DFT results

Al-terminated P6/mmm-Zr4Al3(0001) surface, atomically flat and clean, primitive 2D unit cell of the surface by LAK + Boltzmann transport (remark: the same calculation in r2SCAN missed its lab check on pure metals) => diffuse scattering fraction 1 - p (0 for specular scattering) 0.165, resistivity size-effect coefficient per surface, Δρ × t, thick-film limit 5.00 μΩ cm nm, diffuse fraction (1 − p) for the unrelaxed atomic positions, 0 for mirror-like reflection 0.065, thickness-normalized surface resistivity contribution, Δρ·t per surface, thick film, hypothetical perfectly diffuse surface 30.29 μΩ cm nm
amorphous In-Ga oxide (In:Ga = 1:2), O vacancy holding two H (charge +1; as H2; the missing O was bonded to 4 Ga; nearest metals Ga at 1.9 Å, Ga at 2.2 Å, Ga at 2.3 Å, Ga at 2.3 Å and Ga at 3.3 Å) by HSE06 on r2SCAN geometries (remark: not checked against measurements; a learned potential made the glass; this form is never the stable one in HSE06) => root-mean-square width of the entire electron spin resonance spectrum arising from indium, gallium and hydrogen hyperfine interactions 71.6 mT, standard deviation of the full EPR spectrum due to In, Ga and H hyperfine splittings excluding the largest-contributing nucleus 13.5 mT, PR_spin (fraction of cell, ≈180 atoms) 0.039
180° domain wall parallel to (21-30) in CdSe (wurtzite, P6_3mc), kinked IDB*, kink spacing 2½ cells, migrating by kink motion, +3% biaxial strain perpendicular to the polar axis by r2SCAN (remark: not checked against measurements) => DW energy 79.8 mJ/m², energy barrier for domain-wall motion by one step, per unit area 45.9 mJ/m², polarization change across the domain wall 88.5 μC cm⁻²
AlH(CH3) on Al/Ni-terminated NiAl(110) by rev-vdW-DF2 (remark: this method missed its lab check) => formation energy from bulk Al and gaseous CH4 -0.49 eV
bare Si(100)-p(2×2) buckled-dimer surface, etch step (*Si)2(*SiCl)SiCl → (*Si)2SiCl2 + *Si (Cl moving from its neighbour; once the site has reacted with 1 Cl2), in-plane supercell area: 1.18 nm2 by HSE06-D3(BJ)//r2SCAN+rVV10 (remark: r2SCAN+rVV10 missed its lab check on barriers) => activation energy 1.83 eV
bare Mo(110) slab, adsorbed product of the step GaMe3 → GaMe2* + Me*, at a coverage of 0.89/nm² by r2SCAN on r2SCAN+rVV10 geometries (remark: the product may have lower forms) => adsorbate-modified work function 4.14 eV
bare AlN(10-10) slab, etch step HF(g) → F (on 1 Al) + H (on 1 N) (HF splitting its H-F bond, starting over Al and N), lateral cell size: 0.93 nm² by RPBE//r2SCAN+rVV10 (remark: not checked against measurements) => ΔE (separated reactants → product) -3.15 eV
gas-phase reaction [MoEt5]2 → 2 MoEt5 by r2SCAN-D4//PBE0-D3(BJ) (remark: not checked against measurements; a ground state's spin is unsure; the dimer is a loose pair) => dissociation enthalpy at 298 K 19.6 kJ/mol
V_O in a-In-Ga-Zn-O (In:Ga:Zn = 2:3:1), mean across sites, EF at CBM, reservoir ½O2 by HISS (remark: a learned potential made the glass; not checked against measurements) => defect formation energy, q = +2 4.45 eV
Rh(111) with Ag in a quarter of its top layer by PBEsol (remark: the added element's arrangement is assumed) => vacuum work function 5.20 eV
Pt2Si in I4/mmm, interstitial Pt by RPBE (remark: not checked against measurements) => E_f,eff (300 °C, stoichiometric composition) 2.56 eV
polar orthorhombic ZrO2 (space group 29) with a cation-site Ge fraction of 6.25%, (111) layer under equibiaxial strain of -1%, one Zr30Ge2O64 special quasi-random cell, domain-wall-free polarization reversal through the tetragonal phase by LDA (remark: the same calculation in r2SCAN+rVV10 missed its lab check; real films switch at far lower fields) => Ec,int from the path's maximum slope, forward direction 11.8 MV/cm, intrinsic switching field from the maximum slope of the energy path, backward 11.9 MV/cm
diamond-cubic germanium in Fd-3m, P_Ge-P_Ge, global-minimum configuration found for each charge state by HSE06 (remark: the pair may not be bound) => lowest eigenvalue of the elastic dipole tensor in charge state +2, with the Fermi level at the VBM (positive for lattice expansion) -2.7 eV, intermediate principal double-force moment of the defect (elastic dipole, positive = expansive), charge +2, Fermi level at the top of the valence band -2.4 eV, largest elastic dipole eigenvalue at charge +2, Fermi energy at the valence-band maximum (positive if the lattice expands) -2.4 eV
an isolated pair of neutral La and Tl atoms, lowest electronic state found, positive if the Tl end is positive by scalar-relativistic r2SCAN => dipole moment μ at an interatomic distance of 2.6 Å -2.95 D, dipole moment μ at an interatomic distance of 2.8 Å -3.28 D
gaseous W(CO)4(OH2), name: aquatetracarbonyltungsten by PBE0-D3(BJ)//ωB97X-D3(BJ) (remark: not checked against measurements) => IE_v 7.61 eV, IP_ad 7.48 eV, EA (vertical) 1.00 eV, adiabatic electron affinity (AEA) 1.37 eV, anion vertical detachment energy 1.80 eV
a free-standing (-101) film of 8 cation layers cut from monoclinic (P21/c) HfO2, with 1 HF taken up on each face per 35 Å² cell by r2SCAN on r2SCAN+rVV10 geometries (remark: not checked against measurements) => surface energy (mean of both faces, relative to the crystal and free HF at 0 K) 0.41 J m⁻², relative energy (references: bulk monoclinic P21/c and free HF, 0 K) 111.9 meV per cation, ΔE_ads per HF vs. the bare slab (exothermic if negative) -2.602 eV